Calculated properties

HfNbB2 (hafnium niobium boride) in Pmn2_1 by PET-OMAD-S (machine-learned potential) -> ΔHf -0.8 eV atom⁻¹